First-principles data

Q: What does PBEsol on HSE06 geometries give for a substitutional vanadium impurity at the Si site adjacent to a C vacancy in 4H-carborundum (4H polytype, charge 0, spin 1/2, on the hexagonal site of C and the hexagonal site of Si, about Cs symmetry, nucleus: Si with 3 C at 1.86 to 1.90 Å, 2.79 Å from the atom with the most spin, mean of 2 alike)?
A: The N↑ − N↓ in the atom's Voronoi cell is 0.050 electrons.

Q: What does r²SCAN+rVV10 give for the reaction Si-O + H2 → Si-H + H-O of one molecule with one Si-O bond in a-Al2SiO5 (single typical site, bond length 1.62 Å, target Si coordination: 5 O, leaving O coordination: 1 Si and 2 Al, angles to the bond at O: 93°, 132°) (remark: barely checked against measurements; a learned potential made the glass; other bonds change too; probably about 0.2 eV too low, to judge by coupled cluster on molecules; the search is unsure in glasses with a metal; the attacked bond doesn't fully break)?
A: The TS energy (relative to the isolated molecule and bare glass) is 2.70 eV and the activation energy relative to the molecule's lowest-energy state next to the bond is 2.49 eV.

Task: estimate the LAK on r²SCAN geometries result for a 3C-SiC crystal (F-43m) with 1.5×10²¹ sulfur atoms per cubic centimeter incorporated on 3.12% of its silicon sites (neutral impurities periodically arranged on sites of 3m symmetry, undoped crystal's r2SCAN cell dimensions, no spin-orbit interaction) (remark: not checked against measurements).
Answer: valence band edge shift due to doping (lowest split component) -0.067 eV, spectral weight of the lowest sublevel of the split valence band edge 64 %, valence band edge shift due to doping (second split component from the bottom) 0.155 eV and spectral weight carried by the second-lowest component of the split valence band maximum 27 %

Q: What does PBEsol on rescaled r²SCAN geometries give for a free-standing 1.28 nm thick (100) film of NiSi [Pnma] (20 atomic layers, both faces Si-terminated and cut 0.87 Å above the next Ni layer, with 5.4 N atoms/nm² adsorbed in an ordered layer on the top face, 300 K, current along [001]) (remark: not checked against measurements; partly reconstructed from the ideal cut; functionals differ widely on its moments)?
A: The Sharvin conductance per unit width is 5.14 G₀/nm, the ballistic Landauer conductance per cross-sectional area G/A is 0.312 ×10¹⁵ S/m², the Sharvin conductance per unit area relative to the bulk value is 0.611, the conductivity ratio σ/σ_bulk assuming equal, constant relaxation times is 0.265 and the ballistic conductance relative to the clean film along the same crystal direction is 0.808.

Task: estimate the r²SCAN on r²SCAN+rVV10 geometries result for intact adsorbed EtNH2 on bare Si(100), with buckled dimers (p(2×2)) (coverage 0.85 per nm²).
Answer: ΔE_vac relative to the adsorbate-free surface -1.02 eV

Q: What does rev-vdW-DF2 give for Rh(CH2CHCH2)(CO)2 adsorbed on Al/Rh-terminated RhAl(110) precovered with 7.9 H per nm² (1.01 nm² cell) (remark: this method missed its lab check on clean surfaces)?
A: The adsorption energy (negative values indicate binding) is -2.24 eV and the shift in adsorption energy vs. the clean surface (positive if weaker) is 0.72 eV.

Q: What does rev-vdW-DF2 give for the band of the rock of CH3 bonded to C (mixed with the rock of CH2 bonded to C and O; the highest in wavenumber of 3 such; one mode per cell) at the reacting site after the step O-H* + SiMe3(OEt) → O-SiMe2(OEt)* + CH4 on a-SiO2 terminated by OH at an areal density of 4.1 nm⁻² (lateral cell size 1.5 nm²) (remark: not checked against measurements; one small patch, and a learned potential made the glass; the product may have lower forms)?
A: The per-cell infrared absorption intensity for light polarized normal to the surface is 6.7 km/mol.

Q: What does optB88-vdW//rev-vdW-DF2 give for atomic I adsorbed on Al-terminated Al3Ta(110) precovered with 9.3 C per nm² (1.4 nm² cell) (remark: the same calculation in rev-vdW-DF2 missed its lab check on clean surfaces; the surface itself rearranges; the layer has a lower arrangement that the search missed; the search may have missed a lower arrangement of the layer; may include a further rebuilding of the surface)?
A: The adsorption energy (negative values indicate binding) is -3.64 eV.